Calculations on Al<sub>5</sub>NbPtRu<sub>5</sub> (space group I-4m2) with r2SCAN+rVV10 yield an atomic volume of 14 A^3/atom.

With HSE06, we obtain for AgCdCuS<sub>4</sub>Si (space group I-4) an atomic volume of 21 A^3/atom.